* Pb4SSe2Te in P4/mmm, -0.5% equibiaxial strain in (001): DFT (PBEsol) (remark: without LO-TO splitting) top zone-centre optical mode 182 cm⁻¹